rev-vdW-DF2//r2SCAN+rVV10 predicts that the reaction EtOH → OEt* + H* (by O-H scission, opening one of the surface's Si-O bonds; EtOH = ethanol) on amorphous SiO2 with 4.1 OH per 100 Å² of surface (lateral cell area: 1.45 nm²) (remark: r2SCAN+rVV10 missed its lab check on barriers; a lower path may exist; one patch of a glass that a learned potential made; the slab has a lower form) has an activation energy E_a referenced to the adsorbed state of 1.39 eV and an E_TS − E(separated reactants) of 0.42 eV. HSE06-D3(BJ)//r2SCAN+rVV10 with a ωB97M-V cluster correction gives the etch step (*Si)(*SiF)2SiF + H2O(g) → (*Si)(*SiF)SiF(OH) + *SiHF (H2O breaking the Si-Si chain bond) on slab of Si(110) whose top-layer atoms are each capped with one F (periodic slab with a lateral area of 1.25 nm²) (remark: r2SCAN+rVV10 missed its lab check on barriers) a forward barrier from the adsorbed state of 3.15 eV, a relative TS energy (separated reactants = 0) of 2.78 eV and a reverse activation energy of 2.99 eV.